First-principles data

At the ωB97M-V//ωB97X-D3(BJ) level, the gas-phase dissociation SnMe3Br⁻ → SnMe3⁻ + Br (remark: not checked against measurements) shows a ΔE_diss(0 K) of 2.41 eV.

At the ωB97M-V//ωB97X-D3(BJ) level, removal of one neutral oxygen atom from gaseous MoOFCl⁻ to leave MoFCl⁻ (remark: not checked against measurements) shows a ΔE_diss(0 K) of 6.72 eV.

According to ωB97M-V//ωB97X-D3(BJ), the gas-phase dissociation ZnEt(vinyl)⁻ → ZnEt⁻ + C2H3 (remark: not checked against measurements; the ion is at best metastable) has a ΔE_diss(0 K) of 2.22 eV.

According to ωB97M-V//ωB97X-D3(BJ), the gas-phase dissociation InH(NH2)2⁻ → InH(NH2) + NH2⁻ (remark: not checked against measurements) has a ΔE_diss(0 K) of 2.81 eV.

According to ωB97M-V//ωB97X-D3(BJ), removal of one neutral hydrogen atom from gaseous BaH2⁻ to leave BaH⁻ (remark: not checked against measurements) has a ΔE_diss(0 K) of 2.27 eV.

At the ωB97M-V//ωB97X-D3(BJ) level, the gas-phase dissociation MoF5(NCO)⁺ → MoF5 + NCO⁺ (remark: not checked against measurements; far from the other functionals) shows a ΔE_diss(0 K) of 2.73 eV.

At the ωB97M-V//ωB97X-D3(BJ) level, the gas-phase dissociation MoF5(NCO)⁻ → MoF5⁻ + NCO (remark: not checked against measurements; far from the other functionals; a structure keeps a stray imaginary mode) shows a ΔE_diss(0 K) of 3.28 eV.

According to ωB97M-V//ωB97X-D3(BJ), the gas-phase dissociation SiMe2F(NHSiMe3)⁺ → SiMeF(NHSiMe3)⁺ + CH3 (remark: not checked against measurements) has a ΔE_diss(0 K) of 1.43 eV.

At the ωB97M-V//ωB97X-D3(BJ) level, the gas-phase dissociation SiMeCl3⁻ → SiCl3 + CH3⁻ (remark: not checked against measurements) shows a ΔE_diss(0 K) of 4.25 eV.

At the ωB97M-V//ωB97X-D3(BJ) level, the gas-phase reaction InH2Br⁻ → InHBr + H⁻ (remark: not checked against measurements) shows a ΔE_diss(0 K) of 3.28 eV.

According to ωB97M-V//ωB97X-D3(BJ), the reaction SnF3(OH)⁺(g) → SnF2(OH)⁺(g) + F(g) (remark: not checked against measurements) has a ΔE_diss(0 K) of 1.91 eV.

According to ωB97M-V//ωB97X-D3(BJ), removal of one neutral hydrogen atom from gaseous Ti(O)H⁻ to leave TiO⁻ (remark: not checked against measurements) has a ΔE_diss(0 K) of 2.49 eV.